Formula; Symmetry; Case; Method; Result
MgZnSeS; P3m1; P on S's site; the study of a defect (r2SCAN, against HSE06's band edges); energy of formation of the defect with the Fermi energy at the gap centre, in the growth limit that favours it 1.28 eV
rutile SnO2; P42/mnm; neutral O vacancy, O-rich; r²SCAN; formation energy E_f 4.55 eV
MgNiIn; No. 70; (101) slab, without spin polarization; GGA-PBEsol; work function Φ 4.11 eV
RaV2O6; No. 62; -; r²SCAN; net spin moment 0.00 μ_B/atom